DFT results

Fm-3m PbS(100) on Pna21 BiInO3(110) / r2SCAN+rVV10 / ideal work of separation (W_sep): 0.606 J/m² / minimum distance across the interface d_min: 2.39 Å / interface dipole potential step ΔV: 0.308 eV
InAlP (In content 81.25%)/InAsP (P content 62.5%) heterojunction grown on InP(001) / HSE06+SOC / conduction band offset (InAs0.375P0.625 relative to In0.8125Al0.1875P): -0.428 eV / valence band offset (In0.8125Al0.1875P relative to InAs0.375P0.625): -0.292 eV / theoretical band gap of In0.8125Al0.1875P: 1.68 eV / theoretical band gap of InAs0.375P0.625: 0.956 eV